We ran r2SCAN on MoO6RuSc [P2_1/c] and found that its volume per atom is 11.0 A^3/atom.

When As3Ca3Zr4 [I4/mmm] is calculated with r2SCAN, the volume per atom is 23.0 A^3/atom.

We ran r2SCAN on O4TcTi [Pnc2] and found that its volume per atom is 10.6 A^3/atom.

We ran r2SCAN+U on Co2MnO6W [R3] and found that its volume per atom is 11.0 A^3/atom.

We ran r2SCAN+rVV10 on In2PtSe5 [I-4m2] and found that its volume per atom is 25.5 A^3/atom.

We ran r2SCAN on Co2ZnZr [Fm-3m] and found that its volume per atom is 13.9 A^3/atom.

We ran r2SCAN+rVV10 on CuMo2PtS6 [P-3m1] and found that its volume per atom is 17.4 A^3/atom.

When CGa2 [P-1] is calculated with r2SCAN, the volume per atom is 16.9 A^3/atom.